TiNbGe (Pmmn) was studied in HSE, where its electronic density of states near the Fermi level (within about 0.2 eV) equals 0.444 states/eV per atom.